r2SCAN+rVV10 predicts that Sr2PtCu (space group R3m) has a perceptual lightness L* of 69, a colour parameter a* of 5, a CIELAB yellow-blue coordinate b* of 6 and a chroma (C*ab) of 8.

DFT-r2SCAN gives Ba2AgGa4Sn3 (space group P-4m2) a perceptual lightness L* of 79, a colour parameter a* of 0.00, a CIELAB yellow-blue coordinate b* of -2 and a chroma (C*ab) of 2.

DFT-r2SCAN predicts that YAg2Al5 (space group Immm) has a perceptual lightness L* of 84, a colour parameter a* of -1, a CIELAB yellow-blue coordinate b* of -2 and a chroma (C*ab) of 2.

DFT-r2SCAN gives Sr4Rh9Ga5 (space group R-3m) a perceptual lightness L* of 81, a colour parameter a* of -2, a CIELAB yellow-blue coordinate b* of 4 and a chroma (C*ab) of 5.

DFT-r2SCAN gives PrPdCd (space group No. 189) a perceptual lightness L* of 78, a colour parameter a* of 0.00, a CIELAB yellow-blue coordinate b* of 8 and a chroma (C*ab) of 8.

DFT-r2SCAN predicts that NiZr2Se4 (space group No. 8) has a perceptual lightness L* of 66, a colour parameter a* of 1, a CIELAB yellow-blue coordinate b* of 1 and a chroma (C*ab) of 1.

DFT-r2SCAN gives SrCoN (space group P42/mmc) a perceptual lightness L* of 72, a colour parameter a* of -5, a CIELAB yellow-blue coordinate b* of 4 and a chroma (C*ab) of 6.

DFT-r2SCAN predicts that Hf6RuAl2 (space group No. 189) has a perceptual lightness L* of 75, a colour parameter a* of -1, a CIELAB yellow-blue coordinate b* of -2 and a chroma (C*ab) of 2.

DFT-r2SCAN gives PrPd3S4 (space group No. 223) a perceptual lightness L* of 68, a colour parameter a* of 4, a CIELAB yellow-blue coordinate b* of 2 and a chroma (C*ab) of 4.

DFT-r2SCAN gives TiTaNbMo (space group No. 44) a perceptual lightness L* of 78, a colour parameter a* of 2, a CIELAB yellow-blue coordinate b* of 2 and a chroma (C*ab) of 3.

DFT-r2SCAN predicts that Y2Pd21Si6 (space group No. 225) has a perceptual lightness L* of 79, a colour parameter a* of 2, a CIELAB yellow-blue coordinate b* of 7 and a chroma (C*ab) of 7.

DFT-r2SCAN predicts that La2Pd4GeSb3 (space group No. 115) has a perceptual lightness L* of 75, a colour parameter a* of -1, a CIELAB yellow-blue coordinate b* of 5 and a chroma (C*ab) of 5.

DFT-r2SCAN gives Sc2CSb (space group No. 194) a perceptual lightness L* of 77, a colour parameter a* of 0.00, a CIELAB yellow-blue coordinate b* of 3 and a chroma (C*ab) of 3.

DFT-r2SCAN predicts that BaRh2Sn3 (space group No. 63) has a perceptual lightness L* of 73, a colour parameter a* of 2, a CIELAB yellow-blue coordinate b* of -2 and a chroma (C*ab) of 2.

DFT-r2SCAN predicts that Sc4CNS2 (space group No. 10) has a perceptual lightness L* of 62, a colour parameter a* of -6, a CIELAB yellow-blue coordinate b* of -2 and a chroma (C*ab) of 7.

DFT-r2SCAN gives Sr2Ag3Ga4Al (space group No. 115) a perceptual lightness L* of 82, a colour parameter a* of -2, a CIELAB yellow-blue coordinate b* of 11 and a chroma (C*ab) of 11.

r2SCAN+rVV10 predicts that In2AlSe4 (space group No. 121) has a perceptual lightness L* of 53, a colour parameter a* of 2, a CIELAB yellow-blue coordinate b* of -6 and a chroma (C*ab) of 6.

DFT-r2SCAN gives GdRu2Si2 (space group No. 139) a perceptual lightness L* of 74, a colour parameter a* of -5, a CIELAB yellow-blue coordinate b* of 8 and a chroma (C*ab) of 10.

DFT-r2SCAN gives Mg2Ir2Ga (space group No. 127) a perceptual lightness L* of 81, a colour parameter a* of -5, a CIELAB yellow-blue coordinate b* of 10 and a chroma (C*ab) of 11.

DFT-r2SCAN predicts that Ni3Si (trinickel silicide) (space group No. 139) has a perceptual lightness L* of 82, a colour parameter a* of 1, a CIELAB yellow-blue coordinate b* of 5 and a chroma (C*ab) of 5.

DFT-r2SCAN predicts that Ta14AuS2 (space group R-3) has a perceptual lightness L* of 79, a colour parameter a* of 1, a CIELAB yellow-blue coordinate b* of 2 and a chroma (C*ab) of 2.

r2SCAN+rVV10 predicts that NaAg5Cl8 (space group No. 82) has a perceptual lightness L* of 29, a colour parameter a* of -4, a CIELAB yellow-blue coordinate b* of 1 and a chroma (C*ab) of 4.

DFT-r2SCAN gives BaMg2AuGa (space group I4mm) a perceptual lightness L* of 83, a colour parameter a* of 2, a CIELAB yellow-blue coordinate b* of 0.00 and a chroma (C*ab) of 2.

DFT-r2SCAN gives Ca2Zn16Al (space group No. 160) a perceptual lightness L* of 87, a colour parameter a* of -2, a CIELAB yellow-blue coordinate b* of -2 and a chroma (C*ab) of 3.